PBE0-D3(BJ) gives gaseous TeCl(NEt2) a dipole moment of 2.93 D, a HOMO energy of -6.15 eV, a theoretical HOMO-LUMO gap of 4.28 eV, a zero-point energy of 368.0 kJ/mol, a standard entropy at 298 K of 423 J/(mol K) and a harmonic wavenumber of the strongest infrared band of 3132 cm-1.